First-principles data

Task: estimate the PBE0 result for GeSiO4 (C2).
Answer: computed VBM–CBM gap 6.65 eV